With r2SCAN+rVV10, we obtain for Mo5O24Ti3Y2 in P1, triclinic a formation enthalpy of -2.7 eV/atom.
With r2SCAN, we obtain for Al6CuGaLa2 in P4mm, tetragonal a formation enthalpy of -0.5 eV/atom.
Calculations on Ba2O5Ta in Immm, orthorhombic with r2SCAN yield a formation enthalpy of -2.8 eV/atom.
With r2SCAN+rVV10, we obtain for S4SnTe in P2/m, monoclinic a formation enthalpy of -0.2 eV/atom.
Calculations on CoMgMo in P4/nmm, tetragonal with r2SCAN yield a formation enthalpy of 0.2 eV/atom.
Calculations on BeN4V3 in P63mc, hexagonal with r2SCAN yield a formation enthalpy of -1.2 eV/atom.
With r2SCAN, we obtain for IrSbTe in P213, cubic a formation enthalpy of -0.5 eV/atom.
Calculations on aluminum antimonide (AlSb) with r2SCAN+rVV10 yield a formation enthalpy of -0.2 eV/atom. Measurements on it find a formation enthalpy of -12.034 kcal/mol (298 K).
Calculations on GeS3 in P1, triclinic with r2SCAN+rVV10 yield a formation enthalpy of -0.3 eV/atom.
With r2SCANh, we obtain for Bi2Cs3Cu3S6 in C2/m, monoclinic a formation enthalpy of -0.8 eV/atom.
With r2SCAN, we obtain for Mo2N4Zr in P212121, orthorhombic a formation enthalpy of -1.1 eV/atom.
With r2SCAN+rVV10, we obtain for GaSn7Tl in P-43m, cubic a formation enthalpy of 0.1 eV/atom.
With HSE06, we obtain for orthorhombic gallium ferrite a formation enthalpy of -1.8 eV/atom.
With r2SCAN, we obtain for Fe2MgO6Ru in R3, rhombohedral a formation enthalpy of -1.7 eV/atom.
Calculations on TiCu3Si3 in Cmcm with r2SCAN yield a formation enthalpy of -0.3 eV/atom.
With r2SCAN+rVV10, we obtain for O5Sn3Ti in C2/m, monoclinic a formation enthalpy of -2.0 eV/atom.
Calculations on Al4GeO8 in P21/c, monoclinic with HSE06 yield a formation enthalpy of -2.8 eV/atom.
With r2SCAN, we obtain for Ca2Nb3O18W3 in P-3m1, trigonal a formation enthalpy of -2.6 eV/atom.
Calculations on Bi2CrS4 in P63/mmc with r2SCAN+rVV10 yield a formation enthalpy of -0.5 eV/atom.
With r2SCAN+rVV10, we obtain for As5LaSi3 in R3m, rhombohedral a formation enthalpy of -0.2 eV/atom.
With r2SCAN+rVV10, we obtain for Cd2SeTe in Pna21, orthorhombic a formation enthalpy of -0.6 eV/atom.
Calculations on Li3Nd3Sb4 in I-43d, cubic with r2SCAN+rVV10 yield a formation enthalpy of -1.0 eV/atom.
Calculations on O6RuY2 in P-3m1, trigonal with r2SCAN yield a formation enthalpy of -2.5 eV/atom.
Calculations on ZnFeO2 in Pmc21 with r2SCAN+U yield a formation enthalpy of -1.5 eV/atom.